compound  system  theory  remark  I_IR per cell (E ⊥ surface) [km/mol]
AlN(10-10), with one OH on each top Al and one H on each top N  band of the bend of OH bonded to Al and Hf (the higher in wavenumber of 2 such; one mode per cell) at the reacting site after the step O-H* + HfCl4 → O-HfCl3* + HCl, 0.9 nm² cell  PBEsol  not checked against measurements; the product may have lower forms  47